Computed values

| Formula | Symmetry | System | Method | Result | lab value |
|---|---|---|---|---|---|
| Pd2SeS3 | P21 | - | r2SCAN+rVV10 | density 5.41 g/cm3; E_hull (compound itself excluded from the hull) 13 meV atom⁻¹; atomisation energy per atom 3.80 eV/atom | - |
| Pt₃Ce | Pm3̄m | - | DFT (r2SCAN) | density 16.90 g/cm3; E_hull (compound itself excluded from the hull) -34 meV atom⁻¹; atomisation energy per atom 6.26 eV/atom; DOS at EF 0.51 per eV per atom | - |
| half-Heusler GaLiSi | - | - | DFT (r2SCAN) | density 3.51 g/cm3; E_hull (compound itself excluded from the hull) 37 meV atom⁻¹; atomisation energy per atom 3.24 eV/atom | - |
| Rb2GeO3 | C2/c | - | r2SCAN+U | density 4.77 g/cm3 | - |
| Rh₄CaLiB₄ | F222 | - | DFT (r2SCAN) | density 5.99 g/cm3; atomisation energy per atom 5.56 eV/atom; DOS at EF 0.18 per eV per atom | - |
| MgKP | P4/nmm | - | DFT (PBE) | density 2.06 g/cm3; E_hull (compound itself excluded from the hull) -150 meV atom⁻¹; atomisation energy per atom 2.62 eV/atom | - |
| ZrScF₆ | R3̄m | - | DFT (r2SCAN) | density 2.99 g/cm3; atomisation energy per atom 5.80 eV/atom | - |
| Ti3Fe10Si7 | I4/mmm | - | DFT (PBE) | density 6.72 g/cm3; E_hull (compound itself excluded from the hull) 6 meV atom⁻¹; atomisation energy per atom 5.46 eV/atom; DOS at EF 0.17 per eV per atom | - |
| Bi₂TlLiK₂ | Ibam | - | DFT (r2SCAN) | density 5.66 g/cm3; E_hull (compound itself excluded from the hull) -2 meV atom⁻¹; atomisation energy per atom 2.11 eV/atom; DOS at EF 0.18 per eV per atom | - |
| UAuRbNTe | P4/nmm | - | DFT (r2SCAN) | density 8.56 g/cm3; E_hull (compound itself excluded from the hull) 46 meV atom⁻¹; atomisation energy per atom 4.50 eV/atom; DOS at EF 0.37 per eV per atom | - |
| NbO2F | P3121 | no spin | r2SCAN+rVV10 | density 4.01 g/cm3; atomisation energy per atom 6.45 eV/atom | NbO2F (Pm-3m): density = 4 g/cm³ |
| FeCuF₆ | R3̄ | - | DFT (PBE) | density 3.57 g/cm3; E_hull (compound itself excluded from the hull) -38 meV atom⁻¹; atomisation energy per atom 3.75 eV/atom; DOS at EF 0.07 per eV per atom | - |
| GdPdGa | Pnma | - | DFT (PBE) | density 9.07 g/cm3; E_hull (compound itself excluded from the hull) -61 meV atom⁻¹; atomisation energy per atom 4.21 eV/atom; DOS at EF 0.66 per eV per atom | - |
| ZrMnBr₆ | R3̄ | - | r2SCAN+U+rVV10 | density 4.58 g/cm3; E_hull (compound itself excluded from the hull) 43 meV atom⁻¹ | - |
| VO₂ | P6₁22 | - | r2SCAN+U | density 1.89 g/cm3; E_hull (compound itself excluded from the hull) 123 meV atom⁻¹; DOS at EF 0.14 per eV per atom | VO2 (P21/c): density = 4.65 g/cm³ |
| Li₂SeO₄·H₂O | P2₁ | - | r2SCAN+rVV10 | density 2.67 g/cm3; E_hull (compound itself excluded from the hull) 1 meV atom⁻¹; atomisation energy per atom 3.91 eV/atom | density = 2.56 g/cm³ (monoclinic) |
| Ce3NiSb6 | C2/m | - | DFT (r2SCAN) | density 7.33 g/cm3; E_hull (compound itself excluded from the hull) 30 meV atom⁻¹; atomisation energy per atom 4.07 eV/atom; DOS at EF 0.72 per eV per atom | - |
| Ga₂Be₂O₅ | C2/c | - | DFT (r2SCAN) | density 5.05 g/cm3; E_hull (compound itself excluded from the hull) 102 meV atom⁻¹; atomisation energy per atom 5.43 eV/atom | - |
| Ba₄As₃ | I4̄3d | - | r2SCAN+rVV10 | density 5.28 g/cm3; E_hull (compound itself excluded from the hull) 42 meV atom⁻¹; atomisation energy per atom 3.91 eV/atom; DOS at EF 1.16 per eV per atom | - |
| CrMgN₂ | P6₃/mmc | - | DFT (r2SCAN) | density 5.00 g/cm3; atomisation energy per atom 4.51 eV/atom | - |
| La₂TeI₂ | R3̄m | - | optB86b-vdW | density 5.75 g/cm3; E_hull (compound itself excluded from the hull) 2 meV atom⁻¹; DOS at EF 0.55 per eV per atom | - |
| Ni₂CsSe₂ | Cmmm | - | DFT (r2SCAN) | density 5.77 g/cm3; E_hull (compound itself excluded from the hull) 75 meV atom⁻¹; atomisation energy per atom 3.64 eV/atom; DOS at EF 0.55 per eV per atom | - |
| BeK₄P₂ | I4/mmm | - | r2SCAN+rVV10 | density 1.49 g/cm3; atomisation energy per atom 2.51 eV/atom | - |
| YPt2In | P63/mmc | - | hybrid DFT (HSE06) | density 12.22 g/cm3; E_hull (compound itself excluded from the hull) -34 meV atom⁻¹ | - |
| RuRb₂F₆ | P3̄m1 | - | DFT (PBE) | density 4.02 g/cm3; E_hull (compound itself excluded from the hull) -86 meV atom⁻¹; atomisation energy per atom 4.03 eV/atom; DOS at EF 1.07 per eV per atom | - |
| PdLi₃ | Pm3̄n | - | DFT (r2SCAN) | density 3.60 g/cm3; E_hull (compound itself excluded from the hull) 28 meV atom⁻¹; atomisation energy per atom 2.45 eV/atom; DOS at EF 0.25 per eV per atom | - |
| CrAlO₂ | R3̄m | - | DFT (r2SCAN) | density 4.44 g/cm3; E_hull (compound itself excluded from the hull) 142 meV atom⁻¹; atomisation energy per atom 5.62 eV/atom; DOS at EF 0.04 per eV per atom | - |
| Mn₂EuKO₆ | P4/mmm | - | DFT (r2SCAN) | density 6.17 g/cm3; E_hull (compound itself excluded from the hull) 58 meV atom⁻¹; atomisation energy per atom 4.94 eV/atom | - |
| Os₂BaB₂ | I4/mmm | - | DFT (PBE) | density 9.64 g/cm3; E_hull (compound itself excluded from the hull) 18 meV atom⁻¹; atomisation energy per atom 6.42 eV/atom; DOS at EF 0.77 per eV per atom | - |
| Mg2MnH7 | P42nm | - | DFT (r2SCAN) | density 2.52 g/cm3; atomisation energy per atom 2.52 eV/atom | - |
| GaNaH₄ | Cmcm | - | DFT (PBE) | density 1.96 g/cm3; E_hull (compound itself excluded from the hull) -19 meV atom⁻¹; atomisation energy per atom 2.23 eV/atom | - |
| Ir₃CaGe₂ | P6/mmm | - | DFT (r2SCAN) | density 12.24 g/cm3; atomisation energy per atom 5.76 eV/atom; DOS at EF 0.403 per eV per atom | - |